Computed values

| formula | symmetry | case | theory | remark | result |
|---|---|---|---|---|---|
| silver cadmium aluminum telluride AgCd2AlTe4 | I-42m, tetragonal | - | DFT-LDA | - | volume 30.6 A^3/atom |
| Eu2Sn2O7 | Fd-3m | neutral O vacancy (next to 4 Eu), 44-atom cell | DFT (PBEsol) | - | average outward relaxation of the first-neighbor shell around the defect 0.092 Å; max. displacement of host atoms 0.093 Å |
| Ti5Si2Bi | Fmmm, orthorhombic | - | HSE06 hybrid DFT | - | density of electronic states g(E) within roughly 0.4 eV on either side of the Fermi level 0.691 states/eV per atom |
| Hf-Ta-Nb compound HfTaNb | I4mm, tetragonal | (100) face, 8.4 Å slab | HISS | - | computed bandgap energy 0.00 eV |
| Pt-Cu compound PtCu3 | C2/m, monoclinic | neutral Cu vacancy (site 2 of 3), 32-atom simulation cell | r2SCAN meta-GGA | - | density of electronic states g(E) within roughly 0.4 eV on either side of the Fermi level 0.327 states/eV per atom |
| zirconium vanadium manganese germanide Zr2VMnGe2 | P-4m2, tetragonal | (001) face, 21.2 Å slab | DFT (PBEsol) | doubtful | work function Φ 3.21 eV |
| scandium titanium nitride Sc3TiN4 | Cmmm, orthorhombic | neutral Sc vacancy (site 1 of 2), 32-atom cell, chemical potentials of the pure elements | r2SCAN+rVV10 | - | formation enthalpy 5.03 eV |
| Y-Pt-Ga-Al compound YPt4GaAl2 | R-3m, rhombohedral | Si incorporated on the Ga sublattice, site fraction 1/4 | HSE06 hybrid DFT | - | density of electronic states g(E) within roughly 0.4 eV on either side of the Fermi level 0.194 states/eV per atom |
| MgAg2GeO4 | I-4 | (100) surface, 10.0 Å film | HSE12s | - | computed smallest direct gap 2.295 eV |
| barium tungsten nitride BaWN3 | P1, triclinic | neutral N vacancy (site 4 of 6), 30-atom cell, chemical potentials of the pure elements | vdW-DF3-opt2 | doubtful: it includes the strain energy of another functional's geometry | formation enthalpy 2.59 eV |
| calcium titanium nitride CaTi2N3 | Immm, orthorhombic | (010) face, 8.3 Å slab | mBEEF | - | work function Φ 2.87 eV |
| Sr-Pt-In compound Sr2Pt2In | C2/c, monoclinic | (010) face, 11.9 Å slab | r2SCAN meta-GGA | - | density of electronic states g(E) within roughly 0.2 eV on either side of the Fermi level 0.418 states/eV per atom |
| Zn2Al3GaSe4S4 | P222, orthorhombic | - | MS1 | - | harmonic average of the effective mass of holes over crystal directions 0.855 mₑ; energy of mixing ΔE_mix (reference states: ZnGa2Se2S2 and ZnAl2Se2S2, both in space group P-42m) -11.54 meV atom⁻¹ |
| FeCoNi4 | Pmm2 | (110) surface, 4.0 Å film | HISS | - | density of electronic states g(E) within roughly 0.2 eV on either side of the Fermi level 0.213 states/eV per atom; largest on-site spin moment 3.359 Bohr magnetons |
| wurtzite cadmium selenide | P63mc, hexagonal | Nb incorporated on the Cd sublattice, with 12.5% niobium | PBEsol+DMFT | - | largest lasting magnetic moment of any d shell in the paramagnetic regime 2.288 Bohr magnetons; largest instantaneous d-shell magnetic moment 2.594 Bohr magnetons |
| hafnium tin platinum selenide HfSnPt2Se8 | P2/m, monoclinic | Fe incorporated on the Pt sublattice (site 2 of 2), site fraction 1/4 | r2SCAN+rVV10 | - | substitutional energy 0.61 eV |